Simulation summary

Crystal	Space group	System	Theory	Result
orthorhombic NiZr3B3	Cmcm	(010) slab, spin-unpolarized	r2SCAN meta-GGA	work function 3.42 eV
beta-CrPO4	Cmcm	-	r2SCAN+U	bulk modulus 134 GPa
CeFeGe3	I4mm	-	r2SCAN meta-GGA	net moment 0.02 μB/atom
monoclinic Cu2Sr4O7	C2/m	-	r2SCAN meta-GGA	energy of formation -2.06 eV/atom